We ran PET-MAD-S 1.6 (machine-learned potential) on B2Al3NP4 (space group R3m) and found that its VRH shear modulus G is 82.15 GPa, its Young's modulus (Voigt–Reuss–Hill average) is 200.0 GPa, its elastic modulus C11 is 215.5 GPa, its elastic modulus C12 is 48.15 GPa, its elastic modulus C13 is 59.55 GPa and its elastic modulus C33 is 314.4 GPa.

We ran TM on ScTiPbN (space group P63mc) and found that its calculated energy gap is 0.00 eV.

When Cu7TlO4 (space group C2/m) is calculated with SevenNet-l3i5 (machine-learned potential) (remark: doubtful: it relaxed to a cell whose proportions differ from the given one's by over 8%), the volume per atom is 14.2 Å^3/atom.

We ran DD-r2SCANH on C18H14O2Se2 (space group P-1) ((010)-plane biaxial strain: -1.5%) (remark: doubtful: the k-mesh, or the interpolation on it, may be too coarse) and found that its calculated smallest valence-to-conduction band gap at the same k-point is 1.548 eV.

When CuBiO2 (space group P63/mmc) is calculated with GGA-PBEsol, the electron band mass is 0.39 m₀.

We ran DFT-LDA on Al6CuAgNi2 (space group P3m1) (remark: doubtful: it includes the strain energy of another functional's geometry) and found that its ΔHf is -0.39 eV per atom.

When GaCoFeV (space group F-43m) (+1.6% axial strain in the [001] direction) is calculated with r²SCAN (remark: doubtful), the N(E) within ~0.2 eV of EF is 0.619 states/eV per atom, the Fermi velocity averaged over the Fermi surface is 1.987 10⁵ m/s, the near-EF spin polarization is 57.50 %, the largest single-site spin moment (m_max) is 1.146 μB, the ΔE vs. the undeformed cell is 1.097 meV atom⁻¹ and the uniaxial stress (+ tensile, − compressive) is 1.777 GPa.

When Co3FeSi2 (space group Cm) (Cm atomic arrangement with 53% mixed pairs) is calculated with r²SCAN, the calculated energy gap is 0.00 eV.

We ran rVV10 on C3H9ISn (space group P21/m) and found that its volume per atom is 13.2 Å^3/atom.

When Co2BaGe (space group P6_3/mmc) (under 1.5 GPa) is calculated with HSE (remark: doubtful), the magnetic moment per atom is 0.92 μ_B/atom.

When Ga2Mn2Y2B (space group C2/m) ((100)-plane biaxial strain: +1%) is calculated with r2SCAN+SOC, the N(E) within ~0.2 eV of EF is 0.597 states/eV per atom.

When AgRbC2 (space group P4_2/mmc) is calculated with r²SCAN, the electron band mass is 0.41 m₀.

When Cd6BeTe7 (space group R3) is calculated with GW (G₀W₀@r2SCAN), the calculated energy gap is 1.96 eV.

We ran AM05 on Au2ZrSc3 (space group P4/mmm) and found that its calculated energy gap is 0.00 eV.

When SnCdSSe (space group P2/m) (-2.4% biaxial strain in the (001) plane, other dimensions held) is calculated with r²SCAN, the refractive index at 193 nm is 1.098 and the 193 nm extinction coefficient is 1.998.

We ran HLE17 on LuOBr (space group Pmmn) (remark: doubtful) and found that its directional harmonic mean hole mass ⟨1/mh*⟩⁻¹ is 2.321 m₀.